Crystal; Case; Theory; Remark; Result
an extra F atom in amorphous Ru70Ta30; in one cell, at the highest saddle of the easiest endless path, with nearby atoms Ta 2.04, Ta 2.06, Ru 2.24 Å away, without zero-point energy; DFT (r2SCAN); "not checked against measurements; for H in metallic glasses such barriers are mostly above the measured ones; a learned potential made the glass"; E_a,perm (per atom, vs. F₂ gas) 0.46 eV
added boron atom in amorphous Ta₃₆Si₁₄N₅₀; in one cell, at the highest saddle of the easiest endless path, with nearby atoms N 1.87, Si 1.96, Ta 2.07, Ta 2.11, Ta 2.19 Å away, without zero-point energy; PBEsol on rescaled r2SCAN geometries; "not checked against measurements; for H in metallic glasses such barriers are mostly above the measured ones; a learned potential made the glass"; "effective permeation barrier per atom, relative to α-rhombohedral B 1.86 eV; diffusion barrier 1.97 eV"
added hydrogen atom in amorphous Ti₄₇N₃₃O₂₀; averaged over supercells, no ZPE correction; DFT (r2SCAN); "not checked against measurements; for H in metallic glasses such barriers are mostly above the measured ones; a learned potential made the glass"; "E_a,perm (per atom, vs. H₂ gas) 1.20 eV; diffusion barrier 1.75 eV"
added carbon atom in amorphous Ru₈₀P₂₀; averaged over supercells, no ZPE correction; RPBE on rescaled r2SCAN geometries; "not checked against measurements; for H in metallic glasses such barriers are mostly above the measured ones; a learned potential made the glass"; "permeation activation energy E_perm per atom, with bulk diamond as carbon reference 1.74 eV; diffusion barrier 1.27 eV"
added sulfur atom in amorphous TiN; averaged over supercells, no ZPE correction; PBEsol on rescaled r2SCAN geometries; "not checked against measurements; an unconverged hop may be higher; one hop may have a higher saddle; for H in metallic glasses such barriers are mostly above the measured ones; a learned potential made the glass"; activation energy Q_p for permeation from gaseous triplet S₂ on a per-atom basis 1.60 eV
an extra H atom in amorphous Cu60Zr40; in one cell, at the highest saddle of the easiest endless path, with nearby atoms Cu 1.70, Zr 2.01, Zr 2.06 Å away, without zero-point energy; DFT (r2SCAN); "this method missed its lab check on diffusion barriers; for H in metallic glasses such barriers are mostly above the measured ones; a learned potential made the glass"; "E_a,perm (per atom, vs. H₂ gas) -0.15 eV; diffusion barrier 0.75 eV"
added fluorine atom in amorphous Hf₄₁Si₁₁N₄₈; averaged over supercells, no ZPE correction; DFT (r2SCAN); "not checked against measurements; for H in metallic glasses such barriers are mostly above the measured ones; a learned potential made the glass"; E_a,perm (per atom, vs. F₂ gas) -2.63 eV
added chlorine atom in amorphous W₂C; in one cell, at the highest saddle of the easiest endless path, with nearby atoms W 2.26, W 2.32, W 2.36, W 2.43, C 2.58 Å away, without zero-point energy; DFT (r2SCAN); "not checked against measurements; the glass itself settled at a saddle, which makes this unsure; for H in metallic glasses such barriers are mostly above the measured ones; a learned potential made the glass"; E_a,perm (per atom, vs. Cl₂ gas) 6.21 eV